First-principles data

OFR2 run on NbVO5 (P21/m), (010) surface, 9.2 Å film (remark: doubtful: it includes the strain energy of another functional's geometry) finished: surface energy γ = 0.8 J m⁻²
MS1 run on RbIO3 (No. 31), (110) surface, slab thickness = 10.9 Å finished: IP = 5.8 eV
r2SCAN meta-GGA run on KAg2SbSe4 (No. 121), neutral silver-site vacancy (V_Ag), 32 atoms/cell finished: average outward movement of the atoms coordinating the defect site = 0.014 Å, largest displacement of a host atom = 0.513 Å
r2SCAN meta-GGA run on PtNi3Zn4 (No. 47), neutral hydrogen interstitial (H_i), 32 atoms/cell finished: DOS near E_F (about ±0.4 eV) = 0.307 states/eV per atom